compound, symmetry, case, method, remark, result
sapphire (Al2O3), -, "N-on-O substitution next to an O vacancy, in the lowest-lying minimum on its diffusion path", hybrid DFT (HSE06), a rival form or path lies close; not checked against measurements, "relaxation volume at charge +1, Fermi level at the top of the valence band 4.8 Å^3; relaxation volume for q = +1, EF at the CBM 13.0 Å^3"
Zr2Si, "I4/mcm, tetragonal", Zr vacancy, DFT (r2SCAN), -, defect relaxation volume (96-site supercell) -3.2 Å^3
wurtzite GaN, P63mc, "Sn on Ga's site, in its lowest form at each charge", DD-r2SCAN, not checked against measurements, "relaxation volume at charge +1, Fermi level at the top of the valence band 6.7 Å^3; relaxation volume for q = +1, EF at the CBM 12.7 Å^3; dΔE_f/dε for (001) in-plane biaxial strain (positive in tension), q = +1, εF = 0 at the VBM -166 meV/%; slope of defect formation energy vs. tensile strain, uniaxial stress along [100], charge +1, Fermi level at the valence band edge -56 meV/%"
SiC, "F-43m, cubic", "substitutional Ti on the Si site at the (111) intrinsic stacking fault, in the q = 0 charge state", r2SCAN (VASP), -, V_rel (far from the fault) 5.4 Å^3
CuAu-I ordered InGaAs2, P-4m2, "interstitial Hf, an ordered alloy, in the lowest form on its migration path", DFT (r2SCAN), a rival form or path lies close; not checked against measurements, "relaxation volume at charge +2, Fermi level at the top of the valence band 35.2 Å^3; relaxation volume for q = +2, EF at the CBM 65.9 Å^3"
wurtzite ZnO, -, "F-on-O substitution next to a Zn vacancy, energetically preferred configuration in each charge state", hybrid DFT (HSE06), not checked against measurements, "defect relaxation volume for q = 0 5.4 Å^3; rate of change of formation energy with (001) in-plane biaxial tensile strain at charge 0 -60 meV/%; lowest slope of formation energy vs. tensile strain among defect orientations, uniaxial stress along [100], charge 0 -24 meV/%; strain derivative of the defect formation energy for uniaxial stress along [100] (tensile strain positive), charge state 0, maximum over defect orientations -6 meV/%"
zinc-blende InP, -, "Si interstitial defect, in the lowest-lying minimum on its diffusion path", DFT (PBEsol), a rival form or path lies close; the same calculation in r2SCAN missed its lab check, "relaxation volume at charge +2, Fermi level at the top of the valence band 21.6 Å^3; relaxation volume for q = +2, EF at the CBM 47.3 Å^3"
khatyrkite (CuAl2), -, Al-on-Cu antisite, DFT (r2SCAN), not checked against measurements, relaxation volume 7.7 Å^3; slope of the defect formation energy versus biaxial strain in the (001) plane (tensile positive) -59 meV/%; formation energy change per unit tensile strain under [100] uniaxial stress -19 meV/%
PtSi, "Pnma, orthorhombic", off-center H on the Pt site, DFT (PBEsol), "the crystal distorts easily, so it may depend on the cell; may depend on the cell's size", "defect relaxation volume (192-site supercell) -5.5 Å^3; shortest defect–Si distance 1.56 Å; H defect-atom offset from the site center, Δr 1.13 Å; Q_Bader(H), defect atom -0.65 e"
NiSi, "Pnma, orthorhombic", "Cl diffusing interstitially, Cl on the Si site with that atom kicked out in the ground state, at the highest saddle point for 3D diffusion, where Cl has 3 Ni and 2 Si neighbors and host Si is off-lattice", DFT (r2SCAN), "rough, from a coarse k-mesh", relaxation volume 24.7 Å^3
rock-salt ZrN, Fm-3m, B on N's site, DFT (r2SCAN), not checked against measurements, relaxation volume 4.9 Å^3; slope of the defect formation energy versus biaxial strain in the (001) plane (tensile positive) -126 meV/%; formation energy change per unit tensile strain under [100] uniaxial stress -52 meV/%
cubic Y2O3, Ia-3, "Cl on O's site, in its lowest form at each charge", hybrid DFT (HSE06), not checked against measurements, "relaxation volume at charge +1, Fermi level at the top of the valence band 11.9 Å^3; relaxation volume for q = +1, EF at the CBM 16.5 Å^3; lower bound over defect orientations of the formation energy change per unit tensile biaxial strain in the (001) plane, charge +1, Fermi level at VBM -137 meV/%; biaxial strain coefficient of the defect formation energy ((001) plane, tensile positive), highest value over all orientations, charge state +1, Fermi energy at the valence-band edge -76 meV/%; strain derivative of the defect formation energy for uniaxial stress along [110] (tensile strain positive), charge state +1, EF at the VBM, minimum over defect orientations -109 meV/%; strain coefficient of the formation energy (tension positive) for uniaxial loading along [110] with free lateral relaxation, most positive over orientations, charge +1, Fermi level at EV 9 meV/%"
BN, F-43m, "As on N's site next to a vacancy of N, in the lowest form on its migration path", DFT (PBEsol), not checked against measurements, "relaxation volume at charge +1, Fermi level at the top of the valence band 11.2 Å^3; relaxation volume for q = +1, EF at the CBM 11.7 Å^3"
Ta, "Im-3m, cubic", "C interstitial defect, lowest-energy site, C coordinated by 6 Ta", DFT (r2SCAN), "rough, from a coarse k-mesh", relaxation volume 8.5 Å^3
Cu, Fm-3m, "Pd on Cu's site next to a vacancy of Cu, in the lowest form on its migration path", DFT (r2SCAN), a rival form or path lies close; the same calculation in PBEsol missed its lab check, relaxation volume -0.1 Å^3
zinc-blende ZnS, -, "zinc divacancy, energetically preferred configuration in each charge state", DD-r2SCAN, the pair may not be bound; not checked against measurements, "relaxation volume at charge -3, Fermi level at the top of the valence band -13.0 Å^3; relaxation volume for q = -3, EF at the CBM -42.6 Å^3; lower bound over defect orientations of the formation energy change per unit tensile biaxial strain in the (001) plane, charge -3, Fermi level at VBM 48 meV/%; biaxial strain coefficient of the defect formation energy ((001) plane, tensile positive), highest value over all orientations, charge state -3, Fermi energy at the valence-band edge 59 meV/%; strain derivative of the defect formation energy for uniaxial stress along [110] (tensile strain positive), charge state -3, EF at the VBM, minimum over defect orientations 14 meV/%; strain coefficient of the formation energy (tension positive) for uniaxial loading along [110] with free lateral relaxation, most positive over orientations, charge -3, Fermi level at EV 46 meV/%"
Si2N2O, "Cmc2_1, orthorhombic", "Fe-on-Si substitution, energetically preferred configuration in each charge state", hybrid DFT (HSE06), not checked against measurements, defect relaxation volume for q = 0 4.9 Å^3
L12 Al3Sc, -, Ir-on-Sc substitution, DFT (r2SCAN), not checked against measurements, "relaxation volume -3.0 Å^3; (dE_f/dε_∥)_min over orientations, (001) biaxial strain, tension positive -1 meV/%; maximum dE_f/dε over defect orientations for biaxial tensile strain in the (001) plane 86 meV/%; lowest slope of formation energy vs. tensile strain among defect orientations, uniaxial stress along [100] -37 meV/%; rate of change of the formation energy with uniaxial-stress tensile strain along [100], highest value over orientations 36 meV/%"
monoclinic HfO2, P21/c, "B on Hf's site, in its lowest form at each charge", DD-r2SCAN, not checked against measurements, "relaxation volume at charge -1, Fermi level at the top of the valence band 3.8 Å^3; relaxation volume for q = -1, EF at the CBM 2.5 Å^3; dΔE_f/dε for (001) in-plane biaxial strain (positive in tension), q = -1, εF = 0 at the VBM -7 meV/%; slope of defect formation energy vs. tensile strain, uniaxial stress along [100], charge -1, Fermi level at the valence band edge -103 meV/%"
Al, "Fm-3m, cubic", substitutional Au on the Al site at the (111) intrinsic stacking fault, r2SCAN (VASP), -, V_rel (far from the fault) 0.6 Å^3
cubic TaC, -, Mn-on-Ta substitution, RPBE, not checked against measurements, relaxation volume -2.1 Å^3; local moment of the impurity atom 3.1 μB; defect-induced change in total magnetic moment 3.3 μB; slope of the defect formation energy versus biaxial strain in the (001) plane (tensile positive) 66 meV/%; formation energy change per unit tensile strain under [100] uniaxial stress 28 meV/%
wurtzite AlN, "P6_3mc, hexagonal", "Y-on-Al substitution next to a H interstitial defect, energetically preferred configuration in each charge state", DD-r2SCAN, not checked against measurements, "relaxation volume at charge +1, Fermi level at the top of the valence band 14.1 Å^3; relaxation volume for q = +1, EF at the CBM 21.1 Å^3; dΔE_f/dε for (001) in-plane biaxial strain (positive in tension), q = +1, εF = 0 at the VBM -236 meV/%; strain derivative of the defect formation energy for uniaxial stress along [100] (tensile strain positive), charge state +1, EF at the VBM, minimum over defect orientations -87 meV/%; strain coefficient of the formation energy (tension positive) for uniaxial loading along [100] with free lateral relaxation, most positive over orientations, charge +1, Fermi level at EV -79 meV/%"
ZB GaAs, -, "O-on-As substitution next to a H interstitial defect, energetically preferred configuration in each charge state", hybrid DFT (HSE06), -, "defect relaxation volume for q = 0 -12.9 Å^3; rate of change of formation energy with (001) in-plane biaxial tensile strain at charge 0 67 meV/%; lowest slope of formation energy vs. tensile strain among defect orientations, uniaxial stress along [110], charge 0 -30 meV/%; strain derivative of the defect formation energy for uniaxial stress along [110] (tensile strain positive), charge state 0, maximum over defect orientations 96 meV/%"
zinc-blende AlAs, "F-43m, cubic", "P interstitial defect, in the lowest-lying minimum on its diffusion path", hybrid DFT (HSE06), not checked against measurements, "relaxation volume at charge -1, Fermi level at the top of the valence band 18.9 Å^3; relaxation volume for q = -1, EF at the CBM 22.3 Å^3"
Ge-I, -, "H interstitial defect, in the lowest-lying minimum on its diffusion path", DFT (r2SCAN), this method missed its lab check, "relaxation volume at charge +1, Fermi level at the top of the valence band 12.8 Å^3; relaxation volume for q = +1, EF at the CBM 20.2 Å^3"
C54 TiSi2, -, Mo-on-Ti substitution, DFT (r2SCAN), not checked against measurements, relaxation volume -2.9 Å^3; slope of the defect formation energy versus biaxial strain in the (001) plane (tensile positive) 42 meV/%; formation energy change per unit tensile strain under [100] uniaxial stress 19 meV/%
Cu3Al, "Pmmn, orthorhombic", "Cl-on-Cu substitution, Cu 4e site, a < b", DFT (r2SCAN), -, "defect relaxation volume (192-site supercell) 11.2 Å^3; shortest defect–Al distance 2.44 Å; Cl defect-atom offset from the site center, Δr 0.36 Å; Q_Bader(Cl), defect atom -0.83 e"
bcc Mo, -, "Ru–vacancy pair, in the lowest-lying minimum on its diffusion path", RPBE, a rival form or path lies close; the same calculation in PBEsol missed its lab check, relaxation volume -7.5 Å^3
NbAl3, "I4/mmm, tetragonal", "one F atom captured by the Al monovacancy, minimum-energy V_Al site, local environment of F: 1 Al, 2 Nb", DFT (r2SCAN), "rough, from a coarse k-mesh", relaxation volume 2.7 Å^3
diamond cubic Si, Fd-3m, "interstitial Mo, in the lowest form on its migration path", DFT (r2SCAN), this method missed its lab check, defect relaxation volume for q = 0 2.9 Å^3
monoclinic ZrO2, P21/c, "Te on O's site, in its lowest form at each charge", DD-r2SCAN, not checked against measurements, "relaxation volume at charge -1, Fermi level at the top of the valence band 14.5 Å^3; relaxation volume for q = -1, EF at the CBM 14.2 Å^3"
ordered Hf0.5Zr0.5O2, "Pc, monoclinic", "Al-on-Hf substitution next to a H interstitial defect, atomically ordered alloy, global-minimum geometry for each charge state q", DD-r2SCAN, not checked against measurements, "defect relaxation volume for q = 0 -1.0 Å^3; rate of change of formation energy with (001) in-plane biaxial tensile strain at charge 0 39 meV/%; slope of defect formation energy vs. axial tensile strain, uniaxial stress in the [100] direction, q = 0 -54 meV/%"